* amorphous In-Ga-Zn-O (In:Ga:Zn = 10:1:1), In atom (bonded to 5 O at 2.06 to 2.28 Å), quenched, defect-free, sample ID 1: LAK on r2SCAN geometries (remark: such values missed their lab check, which had only other elements; a learned potential made the glass) quadrupole coupling C_Q of ¹¹⁵In 210 MHz
* amorphous form of InGaZnO4, In atom (bonded to 5 O; 3.42 Å from the defect) at interstitial H (charge -1; as H on metal; nearest metals Zn at 1.7 Å, Ga at 1.8 Å, Zn at 2.7 Å, Ga at 2.9 Å and Zn at 3.0 Å): LAK on r2SCAN geometries (remark: such values missed their lab check, which had only other elements; a learned potential made the glass; usually not the lowest form at this charge) quadrupole coupling C_Q of ¹¹⁵In -157 MHz
* amorphous In-Ga-Zn-O (In:Ga:Zn = 1:2:1), In atom (with a share of the trapped electrons; neighbours O at 2.14, 2.21, 2.33 and 2.42 Å; nearest metal Zn at 2.57 Å; 2.78 Å from the defect) at interstitial H (charge -1; as a hydroxyl; nearest metals Ga at 2.5 Å, Ga at 2.6 Å, Zn at 2.6 Å, In at 2.8 Å and Ga at 2.8 Å): HSE06 on r2SCAN geometries (remark: such values missed their lab check, which had only other elements; a learned potential made the glass; it may ionize in a larger cell; metals trap two of the electrons, and in HSE06 such forms are almost never as stable as charge +1) quadrupole coupling C_Q of ¹¹⁵In -362 MHz, field-gradient asymmetry η 0.40
* amorphous In-Ga mixed oxide with a molar In-to-Ga ratio of 3:1, In atom (bonded to 6 O; 3.85 Å from the defect) at an O vacancy holding two H (charge +2; as one H on metal and a hydroxyl; the missing O was bonded to 2 In and 2 Ga; nearest metals Ga at 2.0 Å, In at 2.2 Å, Ga at 2.2 Å, In at 2.7 Å and Ga at 3.4 Å): LAK on r2SCAN geometries (remark: such values missed their lab check, which had only other elements; a learned potential made the glass) quadrupole coupling C_Q of ¹¹⁵In -207 MHz
* amorphous In-Zn oxide (In:Zn = 1:1), In atom (bonded to 6 O at 2.13 to 2.37 Å), defect-free, quenched sample 3: LAK on r2SCAN geometries (remark: such values missed their lab check, which had only other elements; a learned potential made the glass) quadrupole coupling C_Q of ¹¹⁵In 218 MHz
* amorphous In-Ga-Zn-O (In:Ga:Zn = 4:2:3), In atom (bonded to 6 O; 2.77 Å from the defect) at interstitial H (charge +1; as a hydroxyl; nearest metals Zn at 2.3 Å, Zn at 2.6 Å, Zn at 2.7 Å, In at 2.8 Å and In at 2.8 Å): LAK on r2SCAN geometries (remark: such values missed their lab check, which had only other elements; a learned potential made the glass) quadrupole coupling C_Q of ¹¹⁵In -159 MHz
* amorphous In-Ga-Zn oxide (In:Ga:Zn = 1:3:2), In atom (bonded to 5 O; to 6 O without the defect; 2.76 Å from the defect) at an O vacancy holding one H (charge +1; as H on metal; the missing O was bonded to 1 In, 1 Ga and 2 Zn; nearest metals Ga at 1.7 Å, Zn at 2.1 Å, Zn at 2.3 Å, In at 2.8 Å and Ga at 3.5 Å): LAK on r2SCAN geometries (remark: such values missed their lab check, which had only other elements; a learned potential made the glass) quadrupole coupling C_Q of ¹¹⁵In 350 MHz
* amorphous In-Ga mixed oxide with a molar In-to-Ga ratio of 1:1, In atom (bonded to 5 O; to 6 O without the defect; 3.68 Å from the defect) at interstitial H (charge -1; as H on metal; nearest metals Ga at 1.7 Å, In at 2.0 Å, Ga at 3.3 Å, In at 3.3 Å and In at 3.4 Å): r2SCAN meta-GGA (remark: such values missed their lab check, which had only other elements; a learned potential made the glass; usually not the lowest form at this charge) quadrupole coupling C_Q of ¹¹⁵In 251 MHz, field-gradient asymmetry η 0.30
* amorphous In-Ga-Zn-O (In:Ga:Zn = 3:1:2), In atom (bonded to 6 O at 2.06 to 2.33 Å), quenched, defect-free, sample ID 1: LAK on r2SCAN geometries (remark: such values missed their lab check, which had only other elements; a learned potential made the glass) quadrupole coupling C_Q of ¹¹⁵In 191 MHz
* amorphous In-Ga-Zn-O (In:Ga:Zn = 3:1:1), In atom (bonded to 7 O; to 6 O without the defect; 3.44 Å from the defect) at interstitial H (charge -1; as H on metal; nearest metals Ga at 1.6 Å, Ga at 2.1 Å, Ga at 3.1 Å, In at 3.2 Å and In at 3.2 Å): r2SCAN meta-GGA (remark: such values missed their lab check, which had only other elements; a learned potential made the glass; usually not the lowest form at this charge) quadrupole coupling C_Q of ¹¹⁵In 217 MHz, field-gradient asymmetry η 0.57
* amorphous In-Ga-Zn oxide (In:Ga:Zn = 2:1:1), In atom (bonded to 4 O and 1 H; to 5 O without the defect; 1.98 Å from the defect) at interstitial H (charge -1; as H on metal; nearest metals In at 1.9 Å, In at 2.0 Å, Ga at 3.2 Å, Ga at 3.3 Å and In at 3.3 Å): LAK on r2SCAN geometries (remark: such values missed their lab check, which had only other elements; a learned potential made the glass; usually not the lowest form at this charge; the sign means little, as η is near 1) quadrupole coupling C_Q of ¹¹⁵In 327 MHz
* amorphous In-Ga-Zn-O (In:Ga:Zn = 2:1:2), In atom (bonded to 5 O; 2.86 Å from the defect) at interstitial H (charge -1; as a hydroxyl; nearest metals In at 2.6 Å, Zn at 2.7 Å, In at 2.7 Å, In at 2.7 Å and In at 2.8 Å): LAK on r2SCAN geometries (remark: such values missed their lab check, which had only other elements; a learned potential made the glass; it may ionize in a larger cell; metals trap two of the electrons, and in HSE06 such forms are almost never as stable as charge +1; includes a lasting rearrangement of the glass) quadrupole coupling C_Q of ¹¹⁵In 300 MHz